First-principles data

| Formula | Space group | Case | Method | V/N [A^3/atom] |
|---|---|---|---|---|
| GaLuB2O6 | No. 148 | - | DFT (r2SCAN) | 10 |
| TiNiPt5 | P4/mmm | - | BEEF-vdW | 16 |
| Zn2CdTe3 | No. 8 | - | SevenNet-0 (machine-learned potential) | 32 |
| Zn2SSe | No. 122 | ε_biax = +1% in the (110) plane | hybrid DFT (HSE06) | 22 |